r2SCAN+rVV10 predicts that Bi<sub>2</sub>Rb<sub>3</sub>Te<sub>6</sub>U (C2/m, No. 12) has an electron density of states mass of 1.1 m_e, an effective density of conduction states at 300 K of 2.9e+19 per cm³, a distance to the next conduction band of its spin of 0.17 eV, a hole mass of 38 m_e, a hole density of states mass of 14 m_e and an effective density of valence states at 300 K of 1.3e+21 per cm³.

HSE predicts that As<sub>2</sub>ScSr<sub>2</sub> (Ibam, No. 72) has a sizes of the largest moments within atomic spheres (Sc) of 0.48 μB.

r²SCAN gives NbTa<sub>6</sub>W<sub>5</sub> (Immm, No. 71) a states at Fermi level with spin-orbit coupling of 0.86 per eV per atom and a cohesive energy with spin-orbit coupling of 7.53 eV/atom.

r2SCAN+rVV10 predicts that Cs<sub>4</sub>S<sub>4</sub>V (P4<sub>2</sub>/nmc, No. 137) has a quadrupole coupling size (V) of 8.11 MHz, a highest NQR line (V) of 1.74 MHz, a field gradient Vzz (S) of 2.22 ×10²¹ V/m², a field gradient's asymmetry (S) of 0.78, a quadrupole coupling size (S) of 3.72 MHz and a highest NQR line (S) of 2.04 MHz.

r²SCAN predicts that yttrium oxide nitrate hydroxide (Y<sub>4</sub>O(NO<sub>3</sub>)(OH)<sub>9</sub>) (P2<sub>1</sub>, No. 4) has a gap slope with pressure of -51.2 meV/GPa, a calculated gap slope with log volume of 3.58 eV, a calculated least direct gap slope with log volume of 3.40 eV and a hydrostatic bulk modulus of 69.9 GPa.

r²SCAN predicts that Ba<sub>8</sub>In<sub>6</sub>O<sub>17</sub> (C2/m, No. 12) has an energy of formation of -2.31 eV/atom.

r²SCAN predicts that Hf2Pt3Zn2 (C2/m) has a mean Bader basin volume (Hf) of 12.9 Å³, a mean Bader basin volume (Pt) of 21.9 Å³ and a mean Bader basin volume (Zn) of 14.0 Å³.

r²SCAN gives InSnZn (P-1, No. 2) an electrons per atom (filled shells, Zn 3d) of 10, a band centre from the Fermi level (filled shells, Zn 3d) of -7.83 eV, an electrons per atom (filled shells, In 5s) of 1.4, a band centre from the Fermi level (filled shells, In 5s) of -5.04 eV, an electrons per atom (filled shells, In 5p) of 2.1 and a band centre from the Fermi level (filled shells, In 5p) of -3.62 eV.

r²SCAN predicts that Ca<sub>5</sub>FePb<sub>3</sub> (P6<sub>3</sub>/mcm, No. 193) has an energy of formation of -0.38 eV/atom.

r2SCAN+rVV10 gives S<sub>2</sub>Ta<sub>3</sub>Te<sub>4</sub> (P3m1, No. 156) a nearest neighbours (Ta–S) of 2.53 Å and a nearest neighbours (Ta–Te) of 2.77 Å.

r²SCAN gives L12 Pt3Ga (Pm-3m) a mean Bader basin volume (Pt) of 16.5 Å³ and a mean Bader basin volume (Ga) of 10.2 Å³.

r²SCAN predicts that Fr2EuF4 (I4/mmm) has a plasma frequency of 1.07 eV, a rms Fermi velocity of 1.58 ×10⁵ m/s, a resistivity times mean free path of 168 ×10⁻¹⁶ Ω m², a lowest plasma frequency of 0.98 eV, a highest plasma frequency of 1.10 eV and a resistivity times mean free path along best axis of 147 ×10⁻¹⁶ Ω m².

r²SCAN predicts that AlDyGe (Cmcm, No. 63) has a plasma frequency of 4.18 eV, a rms Fermi velocity of 7.12 ×10⁵ m/s, a resistivity times mean free path of 21.1 ×10⁻¹⁶ Ω m², a lowest plasma frequency of 3.40 eV, a highest plasma frequency of 4.75 eV and a resistivity times mean free path along best axis of 15.5 ×10⁻¹⁶ Ω m².

r²SCAN gives Au<sub>5</sub>PtY<sub>6</sub> (Immm, No. 71) an absorption of a small sphere in water (400 to 700 nm) of 31 μm²/μm³ and an absorption of a small sphere in water (700 to 1350 nm) of 5.5 μm²/μm³.

r²SCAN gives Pd<sub>2</sub>Pt<sub>5</sub>Ti<sub>2</sub> (C2/m, No. 12) a states at Fermi level with spin-orbit coupling of 0.64 per eV per atom.

r²SCAN gives PtRh<sub>3</sub>Sn (P-1, No. 2) a states at the Fermi level per eV per atom of its element (Rh 4d) of 1.13, a states at the Fermi level per eV per atom of its element (Pt 5d) of 0.91, a states at the Fermi level per eV per atom of its element (Sn 5s) of 0.073 and a states at the Fermi level per eV per atom of its element (Sn 5p) of 0.13.

r2SCAN+rVV10 shifted to the HSE06 gap gives Bi<sub>2</sub>Rb<sub>3</sub>Sc (Ibam, No. 72) a calculated onset above band gap of 0.65 eV, an onset of direct absorption at 10 per μm of 1.95 eV, a direct absorption at 589 nm of 27 per μm and an efficiency of an ideal solar cell 0.5 μm thick by direct absorption of 15.5 %.

r2SCAN+U shifted to the HSE06 gap predicts that Br<sub>6</sub>CeLiSn (P-31c, No. 163) has an onset of direct absorption at 1 per μm of 4.30 eV, a calculated onset above band gap of 0.76 eV, an onset of direct absorption at 10 per μm of 4.98 eV, a direct absorption at 589 nm of 0.00 per μm and an efficiency of an ideal solar cell 0.5 μm thick by direct absorption of 0.0 %.

r²SCAN predicts that A15 SbV<sub>3</sub> has a mean Bader basin volume (V) of 12.2 Å³ and a mean Bader basin volume (Sb) of 22.5 Å³.

r²SCAN gives ordered MgSiAs<sub>0.5</sub>P<sub>1.5</sub> (C2, No. 5) an elastic constant (C46) of 5.6 GPa.

r²SCAN gives CaScPt (P4/nmm) a width of hyperbolic range of 0.00 eV and a mean interband ε2 from 800 to 2500 nm of 23.

r2SCAN+U gives copper(II) molybdate (CuMoO<sub>4</sub>) (Cmcm, No. 63) a nearest neighbours (Mo–O) of 1.71 Å and a nearest neighbours (Cu–O) of 1.99 Å.

r2SCAN+rVV10 predicts that PSe (C2/m, No. 12) has a mean Bader charge (P) of 0.26 e and a mean Bader charge (Se) of -0.26 e.

r²SCAN gives C<sub>2</sub>ScTa<sub>2</sub> (C2/c, No. 15) an elastic constant (C46) of 40.3 GPa.

r2SCAN+rVV10 gives C<sub>14</sub>H<sub>14</sub>Cu<sub>2</sub>I<sub>2</sub>N<sub>4</sub> (C2/c, No. 15) a bulk over shear modulus of 2.56, a longitudinal sound speed of 2.97 km/s, a transverse sound speed of 1.51 km/s, a mean sound speed of 1.69 km/s, a Debye temperature of 222 K and a minimum lattice thermal conductivity of 0.65 W/(m K).

r2SCAN+rVV10 shifted to the HSE06 gap gives Ce<sub>3</sub>NaRb<sub>3</sub>Se<sub>8</sub> (R-3m, No. 166) a refractive index at long wavelengths of 2.44, an electronic permittivity of 5.93, a refractive index at 589 nm of 3.07, a birefringence at long wavelengths of 0.309, a birefringence at 589 nm of 0.656 and an onset of direct absorption at 1 per μm of 1.69 eV.

r²SCAN predicts that CuHMgPd<sub>2</sub> (P4/mmm, No. 123) has a nearest neighbours (Cu–H) of 1.83 Å, a nearest neighbours (Pd–H) of 2.02 Å and a nearest neighbours (Mg–Pd) of 2.72 Å.

r²SCAN predicts that CuKS<sub>3</sub>U (Cmcm, No. 63) has a density of 5.04 g/cm³.

r²SCAN predicts that Zr2Pd3Si4 (Cmce) has an absorption of a small sphere in water (400 to 700 nm) of 13 μm²/μm³ and an absorption of a small sphere in water (700 to 1350 nm) of 4.9 μm²/μm³.

r2SCAN shifted to the HSE06 gap predicts that Sr2PtTeO6 (C2/m) has a refractive index at long wavelengths of 2.04, an electronic permittivity of 4.16, a refractive index at 589 nm of 2.09, a birefringence at long wavelengths of 0.086, a birefringence at 589 nm of 0.101 and a Abbe number of 29.

r²SCAN gives SrPd4AlSn2 (R-3m) an interband ε2 (3 eV) of 6.4 and an interband ε2 (5 eV) of 5.3.

r2SCAN+U+rVV10 gives Rb2MoCl6 (R-3m) a mean Bader charge (Rb) of 0.88 e, a mean Bader charge (Mo) of 2.00 e and a mean Bader charge (Cl) of -0.63 e.